α-cristobalite SiO2(101) with 4.9 single silanols per nm², reaction La-O-H* + ZrCl4 → La-O-ZrCl3* + HCl (next cycle's ligand exchange; following O-H* + LaCp3 → O-La(C5H5)2* + CpH and then O-La(C5H5)2* + H2O → O-La(C5H5)(OH)* + CpH and then O-La(C5H5)(OH)* + H2O → O-La(OH)2* + CpH; the grafted La is bonded to two O and two OH of the surface), 1.63 nm² cell by rev-vdW-DF2//r2SCAN+rVV10 (remark: r2SCAN+rVV10 missed its lab check on barriers; a lower path may exist; the starting surface has a lower form) -> forward barrier from the adsorbed state 1.05 eV, energy of the transition state with respect to the infinitely separated reactants -0.95 eV, reverse barrier from an intermediate 0.28 eV, overall E_a (max. rise from any state to a later state, incl. desorption) 1.26 eV
otherwise hydrogen-covered, 2×1-reconstructed (001) surface of silicon, reaction GeH3SiH3(g) → GeH3* + SiH3* (dissociative adsorption) at the two atoms of one dimer (bare Si and bare Si), 2.36 nm² cell by HSE06-D3(BJ)//r2SCAN+rVV10 with a ωB97M-V cluster correction (remark: r2SCAN+rVV10 missed its lab check on barriers; a lower path may exist) -> forward barrier from the adsorbed state 1.14 eV, energy of the transition state with respect to the infinitely separated reactants 0.52 eV, backward energy barrier 3.32 eV, effective activation barrier E_eff (maximum height of any state above any preceding state) 1.14 eV
amorphous Si3N4 surface bearing 4.3 fluorine atoms and 4.3 NH groups per square nanometer, etch step H(g) → H (on the site's neighbour N), with none of the surface's bonds parted (the first reaction of H• near the Si-N back bond (to *NH) of (*N)2(*NH)SiF), near the site: one N that starts bonded to H at 1.01, Si at 1.69 and Si at 1.71 Å, 1.16 nm² cell by HSE06-D3(BJ)//r2SCAN+rVV10 (remark: this method missed its lab check on barriers; another bond may react more easily; its edge-sharing tetrahedra may be unusually reactive; one patch of a glass that a learned potential made; one site of one small amorphous model; semilocal DFT tends to lower or remove radicals' barriers; the surface is metastable, as it has a lower form) -> forward barrier from the adsorbed state 0.84 eV, E_TS (relative to separated reactants) 0.82 eV, energy barrier for the reverse reaction 1.56 eV, effective activation energy E_a,eff (greatest rise from any state to any later state) 0.84 eV
Ge(100)-(2×1) with 0.5 ML OH and 0.5 ML H, one of each per dimer, every OH on the same side of the dimer row, reaction O-H* + ZnEt2 → O-ZnEt* + C2H6 (first ligand exchange), 1.28 nm² cell by RPBE//r2SCAN+rVV10 (remark: r2SCAN+rVV10 missed its lab check on barriers) -> E_a (relative to the adsorbed state) 0.54 eV, TS energy vs. separated reactants 0.97 eV, reverse reaction barrier relative to the adsorbed product state 1.64 eV, effective energy barrier including the desorption step (largest climb from any state to any later state) 0.97 eV